Simulation summary

Calculations on tetragonal Ga5Ni4Co (P4/mmm) with r²SCAN yield an electrons per atom (filled shells, Co 3d) of 8.0, a band centre from the Fermi level (filled shells, Co 3d) of -1.85 eV, an electrons per atom (filled shells, Ni 3d) of 8.9, a band centre from the Fermi level (filled shells, Ni 3d) of -2.21 eV, an electrons per atom (filled shells, Ga 4s) of 1.1 and a band centre from the Fermi level (filled shells, Ga 4s) of -7.88 eV. Calculations on rhombohedral TaEu3O6 (R-3) with r²SCAN yield an electrons per atom (filled shells, Eu 5d) of 0.9, a band centre from the Fermi level (filled shells, Eu 5d) of -5.11 eV, an electrons per atom (filled shells, Eu 4f) of 6.6, a band centre from the Fermi level (filled shells, Eu 4f) of -0.49 eV, an electrons per atom (filled shells, Ta 5d) of 2.3 and a band centre from the Fermi level (filled shells, Ta 5d) of -6.23 eV. Calculations on orthorhombic Bi2GaPd3 (Cmc2_1) with r²SCAN yield an electrons per atom (filled shells, Bi 6s) of 1.8, a band centre from the Fermi level (filled shells, Bi 6s) of -10.96 eV, an electrons per atom (filled shells, Bi 6p) of 3.1 and a band centre from the Fermi level (filled shells, Bi 6p) of -3.19 eV. Calculations on tetragonal CdCaK2Sb2 (P-4m2) with r2SCAN+rVV10 yield an electrons per atom (filled shells, K 3p) of 6.0, a band centre from the valence band top (filled shells, K 3p) of -14.38 eV, an electrons per atom (filled shells, Cd 4d) of 10, a band centre from the valence band top (filled shells, Cd 4d) of -8.37 eV, an electrons per atom (filled shells, Sb 5s) of 1.8 and a band centre from the valence band top (filled shells, Sb 5s) of -8.05 eV. With r2SCAN+rVV10, we obtain for monoclinic AuBa8N2 (C2/c) an electrons per atom (filled shells, Ba 5p) of 6.0, a band centre from the Fermi level (filled shells, Ba 5p) of -14.18 eV, an electrons per atom (filled shells, Au 5d) of 9.9, a band centre from the Fermi level (filled shells, Au 5d) of -4.52 eV, an electrons per atom (filled shells, N 2p) of 4.7 and a band centre from the Fermi level (filled shells, N 2p) of -2.14 eV. Calculations on hexagonal PbSe (P6_3/mmc) with r2SCAN+rVV10 yield an electrons per atom (filled shells, Pb 6s) of 1.9, a band centre from the valence band top (filled shells, Pb 6s) of -7.58 eV, an electrons per atom (filled shells, Pb 6p) of 1.6, an electrons per atom (filled shells, Se 4p) of 4.6 and a band centre from the valence band top (filled shells, Se 4p) of -2.31 eV. With r2SCAN+rVV10, we obtain for TlTe2S4 (C2) an electrons per atom (filled shells, S 3p) of 4.5 and a band centre from the valence band top (filled shells, S 3p) of -2.52 eV. Calculations on orthorhombic BiRhBaSb (Cmcm) with r2SCAN+rVV10 yield an electrons per atom (filled shells, Ba 5p) of 6.0, a band centre from the Fermi level (filled shells, Ba 5p) of -13.72 eV, an electrons per atom (filled shells, Rh 4d) of 8.6, a band centre from the Fermi level (filled shells, Rh 4d) of -2.47 eV, an electrons per atom (filled shells, Bi 6s) of 1.8 and a band centre from the Fermi level (filled shells, Bi 6s) of -10.89 eV. With r²SCAN, we obtain for Hf5Ru4In (P4/mmm) an electrons per atom (filled shells, Hf 5d) of 2.9, a band centre from the Fermi level (filled shells, Hf 5d) of -2.82 eV, an electrons per atom (filled shells, Ru 4d) of 7.3, a band centre from the Fermi level (filled shells, Ru 4d) of -2.86 eV, an electrons per atom (filled shells, In 5s) of 1.1 and a band centre from the Fermi level (filled shells, In 5s) of -6.18 eV. With r2SCAN+rVV10, we obtain for monoclinic ZrInSe2 (C2/m) an electrons per atom (filled shells, In 5s) of 1.6, a band centre from the Fermi level (filled shells, In 5s) of -4.34 eV, an electrons per atom (filled shells, In 5p) of 1.3, an electrons per atom (filled shells, Zr 4d) of 2.8, an electrons per atom (filled shells, Se 4p) of 4.5 and a band centre from the Fermi level (filled shells, Se 4p) of -3.72 eV. Calculations on monoclinic BiRbClF3 (C2/m) with r²SCAN yield an electrons per atom (filled shells, Rb 4p) of 6.0, a band centre from the valence band top (filled shells, Rb 4p) of -8.03 eV, an electrons per atom (filled shells, Bi 6s) of 1.8, a band centre from the valence band top (filled shells, Bi 6s) of -7.67 eV, an electrons per atom (filled shells, Bi 6p) of 1.1 and a band centre from the valence band top (filled shells, Bi 6p) of -3.48 eV. Calculations on trigonal PtKRbC2 (P3m1) with r²SCAN yield an electrons per atom (filled shells, Rb 4p) of 6.0, a band centre from the valence band top (filled shells, Rb 4p) of -11.56 eV, an electrons per atom (filled shells, K 3p) of 6.0, a band centre from the valence band top (filled shells, K 3p) of -14.59 eV, an electrons per atom (filled shells, Pt 5d) of 9.1 and a band centre from the valence band top (filled shells, Pt 5d) of -1.99 eV. With r²SCAN, we obtain for tetragonal GaCo2V2Sb (I-42d) an electrons per atom (filled shells, V 3d) of 3.9, a band centre from the valence band top (filled shells, V 3d) of -1.41 eV, an electrons per atom (filled shells, Co 3d) of 8.0, a band centre from the valence band top (filled shells, Co 3d) of -1.68 eV, an electrons per atom (filled shells, Ga 4s) of 1.3 and a band centre from the valence band top (filled shells, Ga 4s) of -6.45 eV. Calculations on tetragonal GaNi2Si (P4/mmm) with r²SCAN yield an electrons per atom (filled shells, Si 3p) of 2.9 and a band centre from the Fermi level (filled shells, Si 3p) of -5.91 eV. With r²SCAN, we obtain for Mo2MnFe5B2 (P4/mbm) an electrons per atom (filled shells, Mo 4d) of 5.3, a band centre from the Fermi level (filled shells, Mo 4d) of -2.88 eV, an electrons per atom (filled shells, Mn 3d) of 5.8, a band centre from the Fermi level (filled shells, Mn 3d) of -2.28 eV, an electrons per atom (filled shells, Fe 3d) of 6.8 and a band centre from the Fermi level (filled shells, Fe 3d) of -2.57 eV. With r2SCAN+rVV10, we obtain for monoclinic BiPd6Ba2Sb (C2/m) an electrons per atom (filled shells, Ba 5p) of 6.0, a band centre from the Fermi level (filled shells, Ba 5p) of -13.64 eV, an electrons per atom (filled shells, Pd 4d) of 9.5, a band centre from the Fermi level (filled shells, Pd 4d) of -2.78 eV, an electrons per atom (filled shells, Bi 6s) of 1.7 and a band centre from the Fermi level (filled shells, Bi 6s) of -11.61 eV.